DFT results

formula	symmetry	method	result
LaMgPtZn2	Imm2	DFT (r2SCAN)	field gradient Vzz (Pt) -27.0 ×10²¹ V/m²; field gradient's asymmetry (Pt) 0.51
HgP2H4	Cc	DFT (r2SCAN)	field gradient Vzz (Hg) 4.46 ×10²¹ V/m²; field gradient's asymmetry (Hg) 0.74; quadrupole coupling size (Hg) 41.8 MHz; highest NQR line (Hg) 22.7 MHz
FeCo3Pt4	Pmma	DFT (r2SCAN)	field gradient Vzz (Fe) -0.90 ×10²¹ V/m²; field gradient's asymmetry (Fe) 0.52
TiIr4Zn3	I4/mmm	DFT (r2SCAN)	field gradient Vzz (Ir) -2.48 ×10²¹ V/m²; field gradient's asymmetry (Ir) 0.28
La12GeSi5	Immm	DFT (r2SCAN)	field gradient Vzz (Ge) 7.58 ×10²¹ V/m²; field gradient's asymmetry (Ge) 0.40; quadrupole coupling size (Ge) 35.9 MHz; highest NQR line (Ge) 5.91 MHz
Ag8Au2Ga	C2/m	DFT (r2SCAN)	field gradient Vzz (Au) 2.80 ×10²¹ V/m²; field gradient's asymmetry (Au) 0.57; quadrupole coupling size (Au) 37.0 MHz; highest NQR line (Au) 19.5 MHz
TlAg2InSe4	I-4	r2SCAN+rVV10	field gradient Vzz (In) 0.25 ×10²¹ V/m²; quadrupole coupling size (In) 4.74 MHz; highest NQR line (In) 0.791 MHz
osmium digermanide	C2/m	DFT (r2SCAN)	field gradient Vzz (Os) 22.8 ×10²¹ V/m²; field gradient's asymmetry (Os) 0.67; quadrupole coupling size (Os) 474 MHz; highest NQR line (Os) 254 MHz
NbIr	P2_1/m	DFT (r2SCAN)	field gradient Vzz (Ir) 7.70 ×10²¹ V/m²; field gradient's asymmetry (Ir) 0.89
BaAuGa2Ge	I4mm	DFT (r2SCAN)	field gradient Vzz (Au) -5.48 ×10²¹ V/m²; field gradient's asymmetry (Au) 0.00
Ti4Mn3Au	P4/mmm	DFT (r2SCAN)	field gradient Vzz (Au) -18.2 ×10²¹ V/m²; field gradient's asymmetry (Au) 0.00; quadrupole coupling size (Au) 241 MHz; highest NQR line (Au) 120 MHz
Th2CoAu	P2_1/m	DFT (r2SCAN)	field gradient Vzz (Au) -13.3 ×10²¹ V/m²; field gradient's asymmetry (Au) 0.42